Calculated properties

C₇H₄BrNO in No. 4 (under 4 GPa pressure) was studied in r2SCAN+D3(BJ), where its calculated band gap equals 2.6 eV.
Within DFT-r2SCAN, 2H-AsIn (uniaxial strain ε = +2% along [0001]) is found to have an avg. transverse strain ε_T of -0.387 %.